Computed values

Q: What does DFT (PBEsol) give for CHfSiO₆ (P1, No. 1) (+2% biaxial strain parallel to (100)) (remark: doubtful)?
A: The orientationally averaged effective hole mass (harmonic average) is 2.536 m_0.

Q: What does DFT (r2SCAN) give for Ca₅ZnO₆ (P-6m2, No. 187) (+3% biaxial strain parallel to (0001))?
A: The orientationally averaged effective hole mass (harmonic average) is 3.136 m_0, the E_strain is 14.22 meV/atom and the avg. in-plane stress (+ = tension) is 4.709 GPa.